Compound, System, Method, Remark, Result
F-43m phase of BP with O-for-P substitution at 3.12% of the P positions (doping level 1.3×10²¹ cm⁻³), "periodic array of neutral dopants, at the undoped r2SCAN lattice, site symmetry 3m", r2SCAN, not checked against measurements, ⟨Δa/a⟩ expected on full cell relaxation -0.284 %; linear lattice strain per unit dopant concentration -2.12 Å³; calculated strain-induced band-gap shift (dopant lattice strain only) -0.012 eV
anatase TiO2 (I41/amd) with F on 1.56% of the O sites (9.1×10²⁰ cm⁻³), "periodic array of neutral dopants, at the undoped r2SCAN lattice", r2SCAN, not checked against measurements, ⟨Δa/a⟩ expected on full cell relaxation 0.052 %; c-axis lattice strain upon cell relaxation -0.318 %; lattice strain perpendicular to the c axis upon cell relaxation 0.237 %; linear lattice strain per unit dopant concentration 0.57 Å³; calculated strain-induced band-gap shift (dopant lattice strain only) -0.024 eV
SiGe (F-43m) with V on 1.56% of the Si sites (3.7×10²⁰ cm⁻³), "ordered alloy, periodic array of neutral dopants, at the undoped r2SCAN lattice", r2SCAN, not checked against measurements, ⟨Δa/a⟩ expected on full cell relaxation 0.076 %; linear lattice strain per unit dopant concentration 2.07 Å³; calculated strain-induced band-gap shift (dopant lattice strain only) 0.004 eV
Zr-doped Zn2SnO4 (P4122) with 6.25% of the Sn sites substituted (7.7×10²⁰ cm⁻³), "periodic array of neutral dopants, at the undoped r2SCAN lattice", r2SCAN, not checked against measurements, ⟨Δa/a⟩ expected on full cell relaxation 0.043 %; c-axis lattice strain upon cell relaxation 0.021 %; lattice strain perpendicular to the c axis upon cell relaxation 0.055 %; linear lattice strain per unit dopant concentration 0.56 Å³; calculated strain-induced band-gap shift (dopant lattice strain only) -0.005 eV
Mo-site-doped 2H-MoS2 (P63/mmc) with an atomic ratio Ta/(Mo + Ta) of 3.12% (5.8×10²⁰ cm⁻³), "bulk layered crystal, periodic array of neutral dopants, at the undoped r2SCAN+rVV10 lattice", r²SCAN+rVV10, not checked against measurements, ⟨Δa/a⟩ expected on full cell relaxation -0.058 %; c-axis lattice strain upon cell relaxation -0.686 %; lattice strain perpendicular to the c axis upon cell relaxation 0.256 %; linear lattice strain per unit dopant concentration -1.01 Å³; calculated strain-induced band-gap shift (dopant lattice strain only) -0.041 eV
P-4m2 phase of Si3Ge with lead substituted for 3.12% of its germanium atoms (3.8×10²⁰ dopants per cm³), "ordered alloy, periodic array of neutral dopants, at the undoped r2SCAN lattice", r2SCAN, not checked against measurements, ⟨Δa/a⟩ expected on full cell relaxation 0.163 %; c-axis lattice strain upon cell relaxation 0.169 %; lattice strain perpendicular to the c axis upon cell relaxation 0.160 %; linear lattice strain per unit dopant concentration 4.33 Å³; calculated strain-induced band-gap shift (dopant lattice strain only) 0.010 eV
Si3Ge (P-4m2) with a substitutional V concentration of 7.5×10²⁰/cm³ (2.08% of Si lattice sites), "ordered alloy, periodic array of neutral dopants, site beside 2 Si and 2 Ge, at the undoped r2SCAN lattice, site symmetry mm2", r2SCAN, "not checked against measurements; another form is close in energy, and other methods may prefer it", ⟨Δa/a⟩ expected on full cell relaxation 0.128 %; c-axis lattice strain upon cell relaxation 0.331 %; lattice strain perpendicular to the c axis upon cell relaxation 0.027 %; linear lattice strain per unit dopant concentration 1.70 Å³; calculated strain-induced band-gap shift (dopant lattice strain only) -0.007 eV
α-Ga2O3 (R-3c) with Al on 1.56% of the Ga sites (6.5×10²⁰ cm⁻³), "periodic array of neutral dopants, at the undoped r2SCAN lattice", r2SCAN, not checked against measurements, ⟨Δa/a⟩ expected on full cell relaxation -0.066 %; c-axis lattice strain upon cell relaxation -0.049 %; lattice strain perpendicular to the c axis upon cell relaxation -0.075 %; linear lattice strain per unit dopant concentration -1.02 Å³; calculated strain-induced band-gap shift (dopant lattice strain only) 0.023 eV
Ta-doped Zn2SnO4 (P4122) with 6.25% of the Sn sites substituted (7.7×10²⁰ cm⁻³), "periodic array of neutral dopants, at the undoped r2SCAN lattice", r2SCAN, not checked against measurements, ⟨Δa/a⟩ expected on full cell relaxation 0.127 %; c-axis lattice strain upon cell relaxation 0.066 %; lattice strain perpendicular to the c axis upon cell relaxation 0.158 %; linear lattice strain per unit dopant concentration 1.65 Å³; calculated strain-induced band-gap shift (dopant lattice strain only) -0.014 eV
"Cd-substituted Ge (Fd-3m, dopant site fraction 3.12%, dopant density 1.4×10²¹ cm⁻³)", "periodic array of neutral dopants, at the undoped r2SCAN lattice", r2SCAN, -, ⟨Δa/a⟩ expected on full cell relaxation 0.427 %; linear lattice strain per unit dopant concentration 3.13 Å³
Zn2SnO4 (P4122) with Ge on 6.25% of the Sn sites (7.7×10²⁰ cm⁻³), "periodic array of neutral dopants, at the undoped r2SCAN lattice", r2SCAN, not checked against measurements, ⟨Δa/a⟩ expected on full cell relaxation -0.216 %; c-axis lattice strain upon cell relaxation -0.229 %; lattice strain perpendicular to the c axis upon cell relaxation -0.209 %; linear lattice strain per unit dopant concentration -2.80 Å³; calculated strain-induced band-gap shift (dopant lattice strain only) 0.027 eV
GaN (P63mc) with Al on 2.78% of the Ga sites (1.2×10²¹ cm⁻³), "periodic array of neutral dopants, at the undoped r2SCAN lattice", r2SCAN, not checked against measurements, ⟨Δa/a⟩ expected on full cell relaxation -0.086 %; c-axis lattice strain upon cell relaxation -0.102 %; lattice strain perpendicular to the c axis upon cell relaxation -0.077 %; linear lattice strain per unit dopant concentration -0.70 Å³; calculated strain-induced band-gap shift (dopant lattice strain only) 0.018 eV
"B-doped InGaZnO4 (R3m, 11.1% of Ga sites substituted, 1.4×10²¹ cm⁻³)", "crystal with Ga and Zn in separate layers, periodic array of neutral dopants, at the undoped r2SCAN lattice, site symmetry m", r2SCAN, "not checked against measurements; another form is close in energy, and other methods may prefer it", ⟨Δa/a⟩ expected on full cell relaxation -0.482 %; c-axis lattice strain upon cell relaxation -0.004 %; lattice strain perpendicular to the c axis upon cell relaxation -0.721 %; linear lattice strain per unit dopant concentration -3.54 Å³; calculated strain-induced band-gap shift (dopant lattice strain only) 0.044 eV
Se-site-doped 2H-WSe2 (P63/mmc) with an atomic ratio Br/(Se + Br) of 1% (3.2×10²⁰ cm⁻³), "bulk layered crystal, periodic array of neutral dopants, at the undoped r2SCAN+rVV10 lattice", r²SCAN+rVV10, not checked against measurements, ⟨Δa/a⟩ expected on full cell relaxation -0.044 %; c-axis lattice strain upon cell relaxation -0.048 %; lattice strain perpendicular to the c axis upon cell relaxation -0.043 %; linear lattice strain per unit dopant concentration -1.37 Å³; calculated strain-induced band-gap shift (dopant lattice strain only) -0.002 eV